## c-silicon, substitutional nitrogen paired with a fluorine interstitial (N_Si–Fᵢ), charge 0, C1 but nearly Cs symmetry, local vibrational mode: the 2nd highest of 3
DFT-r2SCAN results
Δω_harm (¹⁴N → ¹⁵N at the defect N): -18.2 cm^-1

## 4H-silicon carbide, silicon vacancy paired with a hydrogen interstitial (V_Si–Hᵢ), 4H polytype, charge -2, C1 but nearly Cs symmetry, local vibrational mode: the highest of 3, mainly a stretch of C-H
DFT-r2SCAN results
harmonic frequency shift on replacing the defect's hydrogen with deuterium: -789.0 cm^-1
harmonic H/D frequency ratio with the defect's H replaced by D: 1.363
change in harmonic vibrational frequency when carbon-13 replaces one carbon-12 atom 1.10 Å from the defect's hydrogen: -8.3 cm^-1

## monoclinic hafnium oxide, aluminum replacing hafnium paired with nitrogen replacing oxygen (Al_Hf–N_O), charge +2, at a 3-fold site of O, C1 symmetry, local vibrational mode: the only one
DFT-r2SCAN results
remark: its lab check passed, but had no case like this
Δω_harm (¹⁴N → ¹⁵N at the defect N): -18.1 cm^-1
¹⁶O → ¹⁸O isotope shift of the harmonic frequency for an O atom 1.43 Å from the defect N atom: -15.1 cm^-1

## α-quartz silica [P3₂21, trigonal], zirconium replacing silicon paired with a hydrogen interstitial (Zr_Si–Hᵢ), charge +1, C1 symmetry, local vibrational mode: the only one, mainly a stretch of O-H
DFT-r2SCAN results
remark: rough, as the stretch pulls hard on its neighbours
harmonic frequency shift on replacing the defect's hydrogen with deuterium: -893.3 cm^-1
harmonic H/D frequency ratio with the defect's H replaced by D: 1.372
¹⁶O → ¹⁸O isotope shift of the harmonic frequency for an O atom 0.99 Å from the defect H atom: -11.0 cm^-1

## wurtzite GaN [P63mc], Al on Ga's site next to interstitial H, charge -1, Cs symmetry, local vibrational mode: the 3rd highest of 6
DFT-r2SCAN results
harmonic frequency shift on replacing the defect's hydrogen with deuterium: -344.3 cm^-1
harmonic H/D frequency ratio with the defect's H replaced by D: 1.366

## ordered Hf₀.₅Zr₀.₅O₂ [Pc, monoclinic], scandium replacing hafnium paired with a hydrogen interstitial (Sc_Hf–Hᵢ), polar orthorhombic phase, Hf and Zr in alternate (001) planes, charge 0, C1 symmetry, local vibrational mode: the 3rd highest of 3, a bend or wag of H across its bond to O
DFT-r2SCAN results
remark: may lie within the host's longitudinal optical band
¹⁶O → ¹⁸O isotope shift of the harmonic frequency for an O atom 0.97 Å from the defect H atom: -2.9 cm^-1